DFT results

Compound; Symmetry; Theory; Electron mass in the lightest direction [m_e]; Electron mass in the heaviest direction [m_e]; Electron density of states mass [m_e]; Effective density of conduction states at 300 K [per cm³]; Hole mass [m_e]; Hole mass in the lightest direction [m_e]
rhombohedral Sr₃ZnRhO₆; R3̄c, no. 167; HSE06; 4.1; 5.4; 4.8; 2.6e+20; 2.2; 1.2
orthorhombic Ag₂CdGeTe₂Se₂; Fmm2, no. 42; HSE06 + spin-orbit coupling; 0.095; 0.10; 0.084; 6.1e+17; 0.32; 0.14